First-principles data

With PBEsol ΔSCF on r²SCAN+rVV10 geometries, we obtain for a surface Zr atom (bonded to 6 O, and to N of the adsorbate; 1.3 Å below the adsorbate-free surface's top heavy atom) beside the adsorbed product of the step O-H* + O-Zr(C5H5)(NMe2)2* → (O)2Zr(C5H5)(NMe2)* + HNMe2 (earlier: ZrCp(NMe2)3 binds at O-H and loses NMe2 as HNMe2) on (-111)-oriented monoclinic ZrO<sub>2</sub> after surface hydroxylation (4.5 × 10¹⁴ OH/cm² in bridging sites) (at a coverage of 0.75/nm²) (remark: its lab check passed, but had no case like this; its calibration, in a metal, may not carry over; the product may have lower forms; less sure for a transition metal in a compound) a core-level Zr 3d5/2 binding energy (from the vacuum level of the adsorbate-free surface, calibrated to one measured line) of 185.77 eV.